Computed values

Within MS-PBEl, the (110) facet of InRuZr (space group Cmcm) (8.1 Å film) is found to have a calculated band gap Eg of 0.00 eV.
Sn substituting for Mg in MgLa2GeO6 (space group R-3) (1 in 4) was studied in PBEsol, where its calculated widest band gap in the vicinity of the Fermi level equals 2.335 eV and its calculated E_LUMO − E_HOMO equals 1.653 eV.